Compound  Space group  Theory  400–700 nm absorption cross section per volume of a sphere in water in the small-particle limit [μm²/μm³]  700–1350 nm absorption cross section per volume of a sphere in water in the small-particle limit [μm²/μm³]
PtW  Amm2  r2SCAN  7.9  3.2
Ag4Al3InLa2  P-4m2  r2SCAN  25  6.9
AsLa2Ni2P  P-6m2  r2SCAN  16  6.5
DyInPt4  F-43m  r2SCAN  12  4.6
Al2PtY  Cmcm  r2SCAN  17  5.4
AgGaAl14  Amm2  r2SCAN  2.6  0.80
La2Pd5Sn  I4mm  r2SCAN  17  4.5
VW  Cmmm  r2SCAN  12  4.6